First-principles data

When In3GaAlSb5 [P1] (P1 order with 40% unlike pairs) is calculated with PET-OMat-S (machine-learned potential), the energy relative to the Cm ordering with 37% unlike pairs is 0.219 meV atom⁻¹.